First-principles data

crystal  space group  case  theory  result
CSi13  #146  -  DFT-LDA  volume 17.8 Å^3/atom
ordered CdW0.5Mo0.5O4  #3  -2.4% uniaxial strain along [001]  PBE+rVV10L  calculated E_g^dir 2.570 eV
lanthanum yttrium oxide LaYO3  #164  on the lattice of LaScO3  AM05  calculated E_g^dir 3.882 eV
potassium zinc lanthanum hydride KZnLaH6  #156  +3% shear strain between [0001] and [1-100]  GGA-PBE  calculated E_g^dir 1.722 eV